* interstitial H near the SiO$_2$/Si$_{0.75}$Ge$_{0.25}$(110) interface, with the Si$_{0.75}$Ge$_{0.25}$ strained to Si, 9.5 Å into the Si0.75Ge0.25 from interface 2, bonded to 2 Si at charge +1, bonded to 1 Si at charge -1: HSE06 (remark: one site in one model; a metastable level; this method missed its lab check) trap energy E$_T$ − E$_V$ for the +1/0 transition, with respect to the Si$_{0.75}$Ge$_{0.25}$ valence band 0.74 eV, E$_{CBM}$(Si$_{0.75}$Ge$_{0.25}$) − ε(+1/0) 0.15 eV, (+1/0) charge transition level above the VBM of amorphous SiO$_2$ 4.59 eV, trap level (+1/0) below E$_C$ of a-SiO$_2$ 2.88 eV, trap energy E$_T$ − E$_V$ for the 0/-1 transition, with respect to the Si$_{0.75}$Ge$_{0.25}$ valence band 0.21 eV, E$_{CBM}$(Si$_{0.75}$Ge$_{0.25}$) − ε(0/-1) 0.69 eV